Computed values

PBE predicts that a Sn-on-In substitution in 2H-silver indium oxide [P63/mmc, hexagonal] (1 in 8) has an energy of substitution of -0.02 eV.

PBEsol predicts that an Y-on-Zr substitution (site 1 of 2) in orthorhombic Zr3HfO8 [Pmm2, orthorhombic] (1 in 6) (remark: doubtful) has a cell spin magnetic moment of 0.427 μ_B and a highest spin moment of any atom of 0.064 μ_B.

PBEsol predicts that trigonal HfZr2CN2 [P-3m1, trigonal] has a bulk modulus of 258 GPa.

PBE predicts that a F-on-O substitution (4-fold site) in rhombohedral Sc2ZnGeO6 [R3, rhombohedral] (16.7% F) (remark: doubtful) has a cell spin magnetic moment of 0.450 μ_B and a highest spin moment of any atom of 0.067 μ_B.

WC gives a slab cut parallel to the (001) plane of ScN (scandium nitride) (about 14 Å thick, with In for the outermost Sc) a calculated Eg^dir of 0.219 eV.

PBE predicts that an orthorhombic MnCoB2(100) slab [Pmn21, orthorhombic] (4.5 Å film) has a net magnetization of 0.58 μB per atom.

PBE gives a (110)-oriented surface of titanium dioxide (anatase) (5.4 Å film) a surface energy per unit area of 0.87 J/m2. When TiO2 (anatase, I41/amd) is measured, the mean surface energy is 0.7 J/m².

r²SCAN gives Cu2Sb-type manganese aluminum germanide [P4/nmm, tetragonal] a net magnetization of 0.74 μB per atom. Experiment gives it a saturation moment per atom of 0.567 μB (Cu2Sb type, spontaneous moment).

PET-OMat-S (machine-learned potential) predicts that Cu2ZnSnSTeSe2 [P1] has a Voigt–Reuss–Hill shear modulus of 23.56 GPa, an E_VRH of 61.88 GPa, a frequency of the highest optical mode at Γ in the computed cell of 280.1 1/cm and an alloy formation enthalpy from the P1 parent compounds Cu2ZnSnSSe3 and Cu2ZnSnSTe3 of 4.791 meV per atom.

PBE predicts that a trigonal InAl2P2As(11-20) slab [P3m1, trigonal] (8.0 Å film) has an electron affinity of 4.15 eV.

PBE predicts that an orthorhombic TiCuAl2(100) slab [Imm2, orthorhombic] (4.1 Å film) has an average nearest-neighbour interatomic distance of 2.623 Å, a slab thickness d between the centres of the outermost atoms of 2.747 Å and a shortest interatomic distance of 2.464 Å.

PBE+D3(BJ) predicts that orthorhombic WMoS4 [Pmma, orthorhombic] has a volume per atom of 17.3 Å^3/atom.